Calculated properties

Calculations on CaPt$_2$Ga [R-3m] with r2SCAN yield a real part of the dielectric function at 633 nm of -4.8 and an Im(ε) at 633 nm of 14.